Simulation summary

* 4H-SiC, zirconium interstitial defect, in the lowest form on its migration path: r²SCAN (remark: not checked against measurements) charge-state +4 relaxation volume, Fermi level pinned to the valence band edge 22.3 Å^3, relaxation volume ΔV_rel of the +4 charge state, Fermi energy at the conduction band edge 23.7 Å^3
* c-Si, arsenic interstitial defect, in its lowest form at each charge: DD-r2SCAN charge-state +1 relaxation volume, Fermi level pinned to the valence band edge 23.4 Å^3, relaxation volume ΔV_rel of the +1 charge state, Fermi energy at the conduction band edge 20.6 Å^3, minimum dE_f/dε over defect orientations for biaxial tensile strain in the (001) plane, q = +1, E_F at the VBM -244 meV/%, upper bound over defect orientations of the formation energy change per unit tensile biaxial strain in the (001) plane, charge +1, Fermi level at VBM -59 meV/%, minimum ∂E_form/∂ε over orientations, uniaxial tension along [110] with lateral relaxation, charge state +1, Fermi level at E_v -124 meV/%, upper limit over orientations of the formation energy vs. tensile strain slope, uniaxial stress along [110], charge +1, Fermi energy at the valence band edge -24 meV/%
* anatase TiO₂, copper interstitial defect, in the lowest form on its migration path: r²SCAN (remark: not checked against measurements) charge-state +2 relaxation volume, Fermi level pinned to the valence band edge 7.7 Å^3, relaxation volume ΔV_rel of the +2 charge state, Fermi energy at the conduction band edge 6.6 Å^3
* wurtzite AlN (P63mc), interstitial Al, in its lowest form at each charge: DD-r2SCAN (remark: not checked against measurements) charge-state +3 relaxation volume, Fermi level pinned to the valence band edge 9.1 Å^3, relaxation volume ΔV_rel of the +3 charge state, Fermi energy at the conduction band edge 30.2 Å^3, linear strain dependence of the formation energy under in-plane biaxial tension on (001), defect charge +3, Fermi level pinned at the valence band edge 77 meV/%, minimum ∂E_form/∂ε over orientations, uniaxial tension along [100] with lateral relaxation, charge state +3, Fermi level at E_v 20 meV/%, upper limit over orientations of the formation energy vs. tensile strain slope, uniaxial stress along [100], charge +3, Fermi energy at the valence band edge 41 meV/%